| Crystal | Case | Functional | Remark | Result |
|---|---|---|---|---|
| amorphous InGaZnO4 of low density (5.53 g/cm³) | Zn atom (bonded to 4 O; 3.35 Å from the defect) at an O vacancy (charge 0; the missing O was bonded to 3 In and 1 Ga; nearest metals In at 2.2 Å, Ga at 2.2 Å, In at 2.4 Å, In at 2.8 Å and In at 3.0 Å) | r2SCAN | such values missed their lab check; a learned potential made the glass | quadrupole coupling C_Q of ⁶⁷Zn 22.1 MHz; field-gradient asymmetry η 0.48 |
| In-Zn-O in the amorphous phase (In:Zn at. ratio 1:2) | Zn atom (bonded to 4 O; 3.19 Å from the defect) at interstitial H (charge -1; as a hydroxyl; nearest metals Zn at 2.5 Å, Zn at 2.5 Å, Zn at 2.7 Å, In at 2.9 Å and Zn at 3.1 Å) | LAK on r2SCAN geometries | such values missed their lab check; a learned potential made the glass; it may ionize in a larger cell; metals trap two of the electrons, and in HSE06 such forms are almost never as stable as charge +1; includes a lasting rearrangement of the glass | quadrupole coupling C_Q of ⁶⁷Zn 28.7 MHz |
| In-Ga-Zn oxide (amorphous, 2:1:2 metal atomic ratio) | Zn atom (neighbours O at 1.97, 2.03, 2.03 and 2.09 Å; nearest metal In at 2.90 Å; 2.15 Å from the defect) at an O vacancy (charge +2; the missing O was bonded to 1 Ga and 3 Zn; nearest metals Ga at 2.1 Å, Zn at 2.2 Å, Zn at 2.3 Å, Zn at 2.7 Å and Zn at 3.2 Å) | LAK on r2SCAN geometries | such values missed their lab check; a learned potential made the glass; includes a lasting rearrangement of the glass | quadrupole coupling C_Q of ⁶⁷Zn -17.9 MHz; field-gradient asymmetry η 0.82 |
| In-Ga-Zn oxide (amorphous, 5:1:3 metal atomic ratio) | Zn atom (bonded to 4 O at 1.94 to 2.00 Å), quenched, defect-free, sample ID 3 | r2SCAN | such values missed their lab check; a learned potential made the glass | quadrupole coupling C_Q of ⁶⁷Zn 12.3 MHz; field-gradient asymmetry η 0.89 |
| Ga-Zn-O in the amorphous phase (Ga:Zn at. ratio 1:5) | Zn atom (bonded to 4 O; 2.88 Å from the defect) at an O vacancy holding two H (charge 0; as two H on metals; the missing O was bonded to 4 Zn; nearest metals Zn at 1.7 Å, Zn at 1.8 Å, Zn at 2.8 Å, Zn at 2.9 Å and Zn at 3.7 Å) | r2SCAN | such values missed their lab check; a learned potential made the glass | quadrupole coupling C_Q of ⁶⁷Zn 37.9 MHz; field-gradient asymmetry η 0.75 |
| In-Zn-O in the amorphous phase (In:Zn at. ratio 1:5) | Zn atom (bonded to 4 O; 3.95 Å from the defect) at interstitial H (charge -1; as H on metal; nearest metals Zn at 1.7 Å, Zn at 1.9 Å, In at 2.5 Å, Zn at 2.6 Å and Zn at 2.7 Å) | LAK on r2SCAN geometries | such values missed their lab check; a learned potential made the glass; usually not the lowest form at this charge; the sign means little, as η is near 1 | quadrupole coupling C_Q of ⁶⁷Zn 28.7 MHz |
| In-Ga-Zn oxide (amorphous, 1:3:2 metal atomic ratio) | Zn atom (bonded to 4 O at 1.87 to 2.17 Å), quenched, defect-free, sample ID 3 | LAK on r2SCAN geometries | such values missed their lab check; a learned potential made the glass | quadrupole coupling C_Q of ⁶⁷Zn 28.7 MHz |
| In-Ga-Zn oxide (amorphous, 1:1:2 metal atomic ratio) | Zn atom (bonded to 5 O; 3.58 Å from the defect) at an O vacancy (charge 0; the missing O was bonded to 2 In and 2 Zn; nearest metals Zn at 1.7 Å, In at 1.7 Å, In at 2.3 Å, Zn at 3.0 Å and Ga at 3.5 Å) | HSE06 on r2SCAN geometries | such values missed their lab check; a learned potential made the glass; the structure isn't a minimum in HSE06 | quadrupole coupling C_Q of ⁶⁷Zn -29.3 MHz |
| In-Ga-Zn oxide (amorphous, 2:1:3 metal atomic ratio) | Zn atom (bonded to 4 O; 3.53 Å from the defect) at an O vacancy holding two H (charge +2; as one H on metal and a hydroxyl; the missing O was bonded to 1 In and 2 Zn; nearest metals Zn at 1.9 Å, In at 2.2 Å, Zn at 2.4 Å, In at 3.1 Å and Zn at 3.6 Å) | LAK on r2SCAN geometries | such values missed their lab check; a learned potential made the glass | quadrupole coupling C_Q of ⁶⁷Zn 22.1 MHz |
| Ga-Zn-O in the amorphous phase (Ga:Zn at. ratio 1:2) | Zn atom (bonded to 4 O; to 5 O without the defect; 3.00 Å from the defect) at an O vacancy holding two H (charge 0; as two H on metals; the missing O was bonded to 1 Ga and 3 Zn; nearest metals Zn at 1.6 Å, Ga at 1.9 Å, Zn at 1.9 Å, Zn at 3.0 Å and Zn at 3.2 Å) | r2SCAN | such values missed their lab check; a learned potential made the glass; the sign means little, as η is near 1 | quadrupole coupling C_Q of ⁶⁷Zn -22.7 MHz; field-gradient asymmetry η 0.95 |
| amorphous In-Zn oxide (In:Zn = 1:3) | Zn atom (bonded to 4 O; 2.84 Å from the defect) at an O vacancy (charge +2; the missing O was bonded to 1 In and 4 Zn; nearest metals Zn at 2.0 Å, Zn at 2.0 Å, In at 2.3 Å, Zn at 2.8 Å and Zn at 2.9 Å) | LAK on r2SCAN geometries | such values missed their lab check; a learned potential made the glass | quadrupole coupling C_Q of ⁶⁷Zn 24.1 MHz |
| In-Ga-Zn oxide (amorphous, 1:1:4 metal atomic ratio) | Zn atom (bonded to 4 O; 2.55 Å from the defect) at interstitial H (charge +1; as a hydroxyl; nearest metals Zn at 2.3 Å, Zn at 2.5 Å, Zn at 2.5 Å, In at 2.6 Å and Ga at 2.7 Å) | r2SCAN | such values missed their lab check; a learned potential made the glass; the sign means little, as η is near 1 | quadrupole coupling C_Q of ⁶⁷Zn 15.1 MHz; field-gradient asymmetry η 0.99 |
| Ga-Zn-O in the amorphous phase (Ga:Zn at. ratio 5:1) | Zn atom (bonded to 4 O; 2.85 Å from the defect) at an O vacancy (charge +2; the missing O was bonded to 3 Ga and 1 Zn; nearest metals Ga at 2.1 Å, Ga at 2.3 Å, Ga at 2.8 Å, Zn at 2.9 Å and Ga at 3.1 Å) | r2SCAN | such values missed their lab check; a learned potential made the glass; includes a lasting rearrangement of the glass | quadrupole coupling C_Q of ⁶⁷Zn 24.4 MHz; field-gradient asymmetry η 0.81 |
| In-Ga-Zn oxide (amorphous, 1:3:6 metal atomic ratio) | Zn atom (bonded to 4 O at 1.88 to 2.04 Å), quenched, defect-free, sample ID 3 | LAK on r2SCAN geometries | such values missed their lab check; a learned potential made the glass; the sign means little, as η is near 1 | quadrupole coupling C_Q of ⁶⁷Zn -22.5 MHz |
| amorphous In-Ga-Zn oxide (In:Ga:Zn = 2:2:1) | Zn atom (bonded to 4 O; 2.50 Å from the defect) at interstitial H (charge +1; as a hydroxyl; nearest metals Ga at 2.3 Å, Zn at 2.5 Å, Zn at 2.9 Å, In at 3.0 Å and In at 3.1 Å) | HSE06 on r2SCAN geometries | such values missed their lab check; a learned potential made the glass; the sign means little, as η is near 1 | quadrupole coupling C_Q of ⁶⁷Zn 12.8 MHz |
| In-Zn-O in the amorphous phase (In:Zn at. ratio 1:1) | Zn atom (bonded to 4 O; 2.51 Å from the defect) at an O vacancy holding one H (charge +1; as H on metal; the missing O was bonded to 3 In and 1 Zn; nearest metals In at 2.0 Å, In at 2.3 Å, In at 2.5 Å, Zn at 2.6 Å and Zn at 2.6 Å) | r2SCAN | such values missed their lab check; a learned potential made the glass | quadrupole coupling C_Q of ⁶⁷Zn 40.2 MHz; field-gradient asymmetry η 0.06 |
| Ga-Zn-O in the amorphous phase (Ga:Zn at. ratio 2:1) | Zn atom (bonded to 4 O at 1.89 to 1.99 Å), quenched, defect-free, sample ID 1 | r2SCAN with semicore states | such values missed their lab check; a learned potential made the glass | quadrupole coupling C_Q of ⁶⁷Zn 26.5 MHz |
| Ga-Zn-O in the amorphous phase (Ga:Zn at. ratio 1:1) | Zn atom (bonded to 3 O; to 4 O without the defect; 2.58 Å from the defect) at an O vacancy holding two H (charge +2; as one H on metal and a hydroxyl; the missing O was bonded to 2 Ga and 2 Zn; nearest metals Ga at 1.8 Å, Zn at 2.6 Å, Zn at 2.9 Å, Ga at 3.0 Å and Zn at 3.1 Å) | LAK on r2SCAN geometries | such values missed their lab check; a learned potential made the glass | quadrupole coupling C_Q of ⁶⁷Zn 52.3 MHz |
| In-Ga-Zn oxide (amorphous, 4:2:3 metal atomic ratio) | Zn atom (bonded to 5 O; 2.59 Å from the defect) at an O vacancy holding one H (charge -1; as H on metal; the missing O was bonded to 3 In and 1 Zn; nearest metals In at 1.9 Å, In at 2.2 Å, In at 2.2 Å, In at 2.4 Å and Zn at 2.9 Å) | LAK on r2SCAN geometries | such values missed their lab check; a learned potential made the glass; it may ionize in a larger cell; metals trap two of the electrons, and in HSE06 such forms are almost never as stable as charge +1 | quadrupole coupling C_Q of ⁶⁷Zn 14.4 MHz |
| In-Ga-Zn oxide (amorphous, 2:1:1 metal atomic ratio) | Zn atom (bonded to 4 O; 2.55 Å from the defect) at interstitial H (charge -1; as a hydroxyl; nearest metals In at 2.5 Å, Zn at 2.6 Å, Ga at 2.6 Å, In at 2.6 Å and In at 3.0 Å) | r2SCAN | such values missed their lab check; a learned potential made the glass; it may ionize in a larger cell; metals trap two of the electrons, and in HSE06 such forms are almost never as stable as charge +1; includes a lasting rearrangement of the glass | quadrupole coupling C_Q of ⁶⁷Zn -11.0 MHz; field-gradient asymmetry η 0.70 |
| In-Ga-Zn oxide (amorphous, 2:3:1 metal atomic ratio) | Zn atom (bonded to 4 O; 3.35 Å from the defect) at an O vacancy holding two H (charge +2; as one H on metal and a hydroxyl; the missing O was bonded to 1 In and 2 Ga; nearest metals Ga at 2.0 Å, In at 2.0 Å, Ga at 2.5 Å, Zn at 3.5 Å and Ga at 3.5 Å) | LAK on r2SCAN geometries | such values missed their lab check; a learned potential made the glass | quadrupole coupling C_Q of ⁶⁷Zn -21.1 MHz |
| In-Ga-Zn oxide (amorphous, 10:1:1 metal atomic ratio) | Zn atom (bonded to 4 O at 1.94 to 2.15 Å), quenched, defect-free, sample ID 2 | LAK on r2SCAN geometries | such values missed their lab check; a learned potential made the glass | quadrupole coupling C_Q of ⁶⁷Zn 38.5 MHz |